DFT results

compound; space group; system; method; remark; ionization potential (IP) [eV]
Sb₂SSeTe; -; sheet; DFT-PBE; doubtful; 5.75
Al4P3As; Cm; (010) surface, 5.9 Å film; HSE06@PBE; -; 5.95